{"formula": "SrHfV2O8", "sg": "#14", "xc": "r²SCAN+U", "total magnetic moment per atom [μ_B/atom]": 0.00}
{"formula": "Ba4PdSb2", "sg": "I-42d", "xc": "r2SCAN meta-GGA", "total magnetic moment per atom [μ_B/atom]": 0.00}
{"formula": "Bi2O2(TeO3)", "sg": "Cmc21", "xc": "HSE06 hybrid DFT", "total magnetic moment per atom [μ_B/atom]": 0.00}
{"formula": "ordered K0.5Na0.5Au2", "sg": "#216", "xc": "BEEF-vdW", "total magnetic moment per atom [μ_B/atom]": 0.00}
{"formula": "BaAgCuSiTe4", "sg": "#82", "xc": "HSE06+D3", "total magnetic moment per atom [μ_B/atom]": 0.00}
{"formula": "La4Y2O9", "sg": "#12", "xc": "r2SCAN meta-GGA", "total magnetic moment per atom [μ_B/atom]": 0.00}
{"formula": "(NO)(PF6)", "sg": "#198", "xc": "r²SCAN+rVV10", "total magnetic moment per atom [μ_B/atom]": 0.00}
{"formula": "B6TeO12", "sg": "Pnnm", "xc": "HSE06 hybrid DFT", "total magnetic moment per atom [μ_B/atom]": 0.00}
{"formula": "CaNi2Al8", "sg": "#55", "xc": "r2SCAN meta-GGA", "total magnetic moment per atom [μ_B/atom]": 0.00}
{"formula": "La2Ti5O13", "sg": "Pba2", "xc": "r2SCAN meta-GGA", "total magnetic moment per atom [μ_B/atom]": 0.00}
{"formula": "NaCaMgAlS4", "sg": "#7", "xc": "r2SCAN meta-GGA", "total magnetic moment per atom [μ_B/atom]": 0.00}
{"formula": "La2Pd4Al5", "sg": "Fmmm", "xc": "r2SCAN meta-GGA", "total magnetic moment per atom [μ_B/atom]": 0.00}
{"formula": "Rh8ZnGeSi2", "sg": "#6", "xc": "r2SCAN meta-GGA", "total magnetic moment per atom [μ_B/atom]": 0.00}
{"formula": "NpNbO6", "sg": "#148", "xc": "r2SCAN meta-GGA", "total magnetic moment per atom [μ_B/atom]": 0.00}
{"formula": "DyNiAl4", "sg": "#63", "xc": "r2SCAN meta-GGA", "remark": "4f moments left out", "total magnetic moment per atom [μ_B/atom]": 0.00}
{"formula": "NaCa3Nb4O12", "sg": "Pmmn", "xc": "r2SCAN meta-GGA", "total magnetic moment per atom [μ_B/atom]": 0.00}
{"formula": "Sc3RuN", "sg": "Pm-3m", "xc": "r2SCAN meta-GGA", "total magnetic moment per atom [μ_B/atom]": 0.00}
{"formula": "Bi4CoRh3Te4", "sg": "#146", "xc": "r²SCAN+rVV10", "total magnetic moment per atom [μ_B/atom]": 0.00}
{"formula": "NaAgSb2", "sg": "Pna21", "xc": "HSE06 hybrid DFT", "total magnetic moment per atom [μ_B/atom]": 0.00}
{"formula": "Sc7Ti4N12", "sg": "#2", "xc": "DFT (PBEsol)", "total magnetic moment per atom [μ_B/atom]": 0.00}
{"formula": "Ga2Ti6O13", "sg": "#12", "xc": "r2SCAN meta-GGA", "total magnetic moment per atom [μ_B/atom]": 0.00}
{"formula": "Cu2H", "sg": "#164", "xc": "r²SCAN+rVV10", "total magnetic moment per atom [μ_B/atom]": 0.00}
{"formula": "Bi4MnS7", "sg": "#164", "xc": "r²SCAN+rVV10", "total magnetic moment per atom [μ_B/atom]": 0.00}
{"formula": "Ca2Zr3C2O3", "sg": "R-3m", "xc": "r2SCAN meta-GGA", "total magnetic moment per atom [μ_B/atom]": 0.00}